compound	space group	case	lab value	method	remark	result
SiO2	P6222	at 5 GPa	SiO2 (β-quartz, P6222) at ambient pressure: a = 4.999, c = 5.459 Å, density = 2.53 g/cm³ (high-temperature form)	PBE	-	lattice constant a 5.036 Å; lattice constant c 5.546 Å; density 2.458 g/cm³; mean distance to the nearest neighbour 1.610 Å; shortest distance from Si to another atom 1.610 Å
HfPt6Si6	P6/mmm	-	-	TPSS	-	volume 16 Å³/atom
TiMoPt3Co3	P-4m2	-	-	PBEsol	-	formation energy -0.3 eV/atom
PbCaZr2O6	P4/mmm	-	-	PBEsol	-	formation energy -2.9 eV/atom
ZrGeO4	I-4m2	-	-	mBJ	doubtful	mean electron effective mass 0.67 m_e
MnPtSb	F-43m	-	-	SevenNet-l3i5 (machine-learned potential)	-	lowest optical phonon at the zone centre (negative if imaginary) 114.5 cm⁻¹
TbFe8NiSi2	I41/amd	-	-	PBE	4f levels left out	calculated gap between filled and empty bands at the mesh's k-points, which can be wider than the band gap (0 if under 0.1 eV) 0.00 eV
PdNiGe2	Pmn21	-1% [001] uniaxial strain	-	LDA	-	density of states within about 0.2 eV of the Fermi level 0.322 states/eV per atom
Zr4C3N	R-3m	-	-	PBE	-	formation energy -1.2 eV/atom
FeMo7	Im-3m	-	-	EAM (force field)	-	shear modulus (Hill average) 116.2 GPa; Young's modulus (Hill average) 298.9 GPa; elastic constant C11 395.2 GPa; elastic constant C12 153.1 GPa; elastic constant C44 113.0 GPa; Poisson's ratio (Hill average) 0.287
tetragonal HfO2	-	biaxial ε_∥ = -0.8%, (001) plane	-	PBEsol	-	strain normal to the (001) plane 0.354 %
NaAg4Sb2	R-3m	uniaxial ε_[1-100] = +3%, ε_⊥ = 0	-	PBEsol	-	calculated band gap 0.0 eV
Ga2AlPAs2	P3m1	biaxial ε_∥ = -0.75%, (11-20) plane	-	r²SCAN	-	volume 22 Å³/atom
AlTaO4	P-4m2	-	-	GW (G0W0@PBEsol)	-	calculated band gap 4.8 eV
Ta2PdS6	C2/m	under +3.38% shear between [010] and [001]	-	PBE+D3(BJ)	-	mean distance to the nearest neighbour 2.395 Å; shortest distance from Ta to its first shell of neighbours 2.458 Å; longest distance from Ta to its first shell of neighbours 2.594 Å
PdNiSn2	Pmc21	-1.5% [010] uniaxial strain	-	PET-OMat-S (machine-learned potential)	-	energy relative to the unstrained cell 0.582 meV/atom; uniaxial stress, positive in tension -0.669 GPa